PET-MAD (a learned potential) predicts that oxygen on Rh_ML/Ru(0001) exposed to 10 L O2 at 450 K has an adsorption energy of the last O atoms of -1.76 eV and a mean O adsorption energy of -2.37 eV.